Calculated properties

Formula, Space group, Theory, Result, measured
CaAl₂C₂, "P-3m1, no. 164", PBEsol, ion-clamped dielectric constant 9.08; frequency of the lowest Γ-point optical mode 201 1/cm; highest phonon frequency at Γ with the non-analytical term correction 742 1/cm; average polar-mode frequency ⟨ω⟩ 306 1/cm, -
NaBeP, "C2/m, no. 12", HSE06, ion-clamped dielectric constant 5.87; frequency of the lowest Γ-point optical mode 53 1/cm; highest phonon frequency at Γ with the non-analytical term correction 749 1/cm, -
Li₂P₂S₆, "C2/m, no. 12", r2SCAN, ion-clamped dielectric constant 4.89, -
Rb₂SeI₂Br₄, "I4/m, no. 87", r2SCAN, ion-clamped dielectric constant 4.92, -
fluorite-type SrF₂, -, HSE06, "ion-clamped dielectric constant 2.09; lowest optic-mode frequency ω_opt,min 206 1/cm; maximum phonon frequency ω_max 382 1/cm", "electronic permittivity 2.08 (square of refractive index, labelled sodium D line)"
Zn₄Be₃Si₃O₁₂S, "P-43n, no. 218", r2SCAN, ion-clamped dielectric constant 3.07; frequency of the lowest Γ-point optical mode 100 1/cm; highest phonon frequency at Γ with the non-analytical term correction 1034 1/cm, -
Cs₃Pb₂F₇, "Pc, no. 7", r2SCAN, ion-clamped dielectric constant 2.61; frequency of the lowest Γ-point optical mode 13 1/cm; highest phonon frequency at Γ with the non-analytical term correction 410 1/cm; average polar-mode frequency ⟨ω⟩ 83 1/cm, -
NaZnF3, R3c, r2SCAN, ion-clamped dielectric constant 2.16; frequency of the lowest Γ-point optical mode 121 1/cm; highest phonon frequency at Γ with the non-analytical term correction 512 1/cm; average polar-mode frequency ⟨ω⟩ 189 1/cm, -
ScAlCO, R-3m, PBEsol, ion-clamped dielectric constant 8.98; frequency of the lowest Γ-point optical mode 130 1/cm; highest phonon frequency at Γ with the non-analytical term correction 767 1/cm; largest principal component of the Born dynamical charge on scandium 5.41 e; largest principal refractive index 3.11, -
KC₄N₃, "Pmmn, no. 59", r2SCAN, ion-clamped dielectric constant 2.32; frequency of the lowest Γ-point optical mode -21 1/cm; highest phonon frequency at Γ with the non-analytical term correction 2285 1/cm, -
AgSbP₂Se₆, "R-3, no. 148", r2SCAN, ion-clamped dielectric constant 8.67; frequency of the lowest Γ-point optical mode 15 1/cm; highest phonon frequency at Γ with the non-analytical term correction 459 1/cm, -
KVBr₆, "R-3, no. 148", r2SCAN, ion-clamped dielectric constant 9.92, -
KLaSiS4, P21, r2SCAN, ion-clamped dielectric constant 4.26; frequency of the lowest Γ-point optical mode 66 1/cm; highest phonon frequency at Γ with the non-analytical term correction 589 1/cm; average polar-mode frequency ⟨ω⟩ 98 1/cm, -
9R-BaGeO₃, "R-3m, no. 166", r2SCAN, ion-clamped dielectric constant 3.96; frequency of the lowest Γ-point optical mode 82 1/cm; highest phonon frequency at Γ with the non-analytical term correction 730 1/cm; average polar-mode frequency ⟨ω⟩ 148 1/cm, -
Li₂TlLuO₄, "I-4m2, no. 119", r2SCAN, "ion-clamped dielectric constant 4.98; lowest optic-mode frequency ω_opt,min 41 1/cm; highest phonon frequency at Γ with the non-analytical term correction 622 1/cm; frequency ω for in-phase motion of lithium and its periodic copies 268 1/cm", -
K₂NbSbO₆, "I4/mmm, no. 139", r2SCAN, ion-clamped dielectric constant 4.61; frequency of the lowest Γ-point optical mode 95 1/cm; highest phonon frequency at Γ with the non-analytical term correction 864 1/cm; average polar-mode frequency ⟨ω⟩ 180 1/cm, -